DFT results

HISS gives the H interstitial near the interfaces of a HfO2/SiO2/Si(110) gate stack (0.1 Å into the amorphous SiO2 from interface 3, the second interface of SiO2 with HfO2, bonded to 1 O at charge +1, bonded to 2 Hf at charge -1) (remark: one site in one model; the same calculation in HSE06 missed its lab check) a transition level above valence band of Si (+1/-1) of 1.32 eV. HSE06 hybrid DFT predicts that H interstitial close to the Si(001)/Si3N4 interface (4.3 Å into the amorphous Si3N4 from interface 2, bonded to 1 N at charge +1, bonded to 1 Si at charge -1) (remark: one site in one model; this method missed its lab check) has a transition level above valence band of Si (+1/-1) of 1.04 eV, a transition level below conduction band of Si (+1/-1) of 0.08 eV, a transition level above valence band of amorphous Si3N4 (+1/-1) of 2.57 eV and a transition level below conduction band of amorphous Si3N4 (+1/-1) of 1.87 eV.